Computed values

Within HSE, Na substituting for Mg in chalcopyrite MgSiP2 in I-42d (1 in 16) (remark: doubtful) is found to have a total spin magnetic moment of the cell of 1 μ_B.
A neutral Cd vacancy (site 2 of 4) in Cd4S3Te in Pm (32-atom cell) was studied in r²SCAN+rVV10 (remark: doubtful), where its total spin magnetic moment of the cell equals 0.296 μ_B and its highest spin magnetic moment among all atomic sites equals 0.054 μ_B.
Within TASK, a substitutional silicon impurity at the phosphorus site (SiP) in ScAgP2O7 in C2 (1-in-6 replacement) is found to have a total spin magnetic moment of the cell of 1 μ_B and a highest spin magnetic moment among all atomic sites of 0.252 μ_B.
A neutral missing hydrogen atom (VH) in BeAcGeH in P3m1 (supercell of 36 atoms) was studied in GGA-PBEsol, where its total spin magnetic moment of the cell equals 0.923 μ_B and its highest spin magnetic moment among all atomic sites equals 0.052 μ_B.
Within GGA-PBEsol, a neutral missing bromine atom (VBr) (4-fold site) in Rb2NaScBr6 in I4/m (supercell of 30 atoms) is found to have a total spin magnetic moment of the cell of 1 μ_B and a highest spin magnetic moment among all atomic sites of 0.358 μ_B.
Within optB88-vdW, a substitutional gold impurity at the tin site (AuSn) in rutile stannic oxide in P42/mnm (doped with 12.5% gold) (remark: doubtful) is found to have a total spin magnetic moment of the cell of 0.469 μ_B and a highest spin magnetic moment among all atomic sites of 0.170 μ_B.
A substitutional nickel impurity at the niobium site (NiNb) in rhombohedral perovskite potassium niobium oxide (doped with 11.1% nickel) was studied in GGA-PBEsol (remark: doubtful), where its total spin magnetic moment of the cell equals 0.995 μ_B.
Within N12, a substitutional arsenic impurity at the oxygen site (AsO) (site 5 of 6) in Sr4Hf3TiO12 in P-1 (1-in-24 replacement) is found to have a total spin magnetic moment of the cell of 1 μ_B and a highest spin magnetic moment among all atomic sites of 0.323 μ_B.
Within r²SCAN+D3(BJ), a substitutional iridium impurity at the silicon site (IrSi) in stishovite (silicon dioxide) in P42/mnm (1-in-16 replacement) is found to have a total spin magnetic moment of the cell of 1 μ_B and a highest spin magnetic moment among all atomic sites of 0.515 μ_B.
Within TASK, a neutral I interstitial in KICl2 in R-3m (28-atom cell) is found to have a total spin magnetic moment of the cell of 1 μ_B and a highest spin magnetic moment among all atomic sites of 0.422 μ_B.
A substitutional zinc impurity at the tantalum site (ZnTa) in B-tantala (1-in-12 replacement) was studied in r²SCAN (remark: doubtful: two programs disagree under PBEsol), where its total spin magnetic moment of the cell equals 3 μ_B.
Within revTPSS, a substitutional cobalt impurity at the selenium site (CoSe) in beta-indium monoselenide in P63/mmc (doped with 25% cobalt) (remark: doubtful) is found to have a total spin magnetic moment of the cell of 0.264 μ_B and a highest spin magnetic moment among all atomic sites of 0.302 μ_B.
A neutral missing tungsten atom (VW) (site 2 of 2) in CuInW2O8 in P2 (supercell of 24 atoms) was studied in MS1, where its total spin magnetic moment of the cell equals 4 μ_B and its highest spin magnetic moment among all atomic sites equals 0.918 μ_B.
Within GGA-PBEsol, Te substituting for Cu (site 1 of 2) in Cu3PS4 in Pmn21 (1 in 12) is found to have a total spin magnetic moment of the cell of 0.998 μ_B and a highest spin magnetic moment among all atomic sites of 0.264 μ_B.
A substitutional phosphorus impurity at the oxygen site (PO) (site 3 of 3) in K2LiBO3 in P1 (1-in-18 replacement) was studied in WC, where its total spin magnetic moment of the cell equals 1 μ_B and its highest spin magnetic moment among all atomic sites equals 0.679 μ_B.
A substitutional magnesium impurity at the germanium site (MgGe) (4-fold site) in titanite-type CaGe2O5 in C2/c (doped with 25% magnesium) was studied in LDA, where its total spin magnetic moment of the cell equals 2 μ_B and its highest spin magnetic moment among all atomic sites equals 0.603 μ_B.